DFT-PBEsol gives AlB2N3 (space group Imm2, #44) (+2% biaxial strain in the (010) plane) an energy relative to the unstrained cell of 11.63 meV/atom and a mean in-plane stress, positive in tension of 12.63 GPa.
hybrid DFT (HSE06) gives Na4H2O2BrCl (space group Pm, #6) a lattice constant a of 6.244 Å, a lattice constant b of 3.699 Å, a lattice constant c of 7.403 Å, a density of 2.458 g/cm³, a mean distance to the nearest neighbour of 1.873 Å and a β of the conventional cell of 107.6 °.